DFT results

| Formula | Case | Method | Remark | E_seg at the most stable site vs. the same site type in bulk CuAl2 (negative if bound) [eV] |
|---|---|---|---|---|
| θ-CuAl2 symmetric tilt grain boundary (101)[010] with substitutional Si on Al sites | solute concentration per unit boundary area: 1.08 nm⁻² | RPBE | not checked against measurements; a lower structure of the clean boundary exists | -0.03 |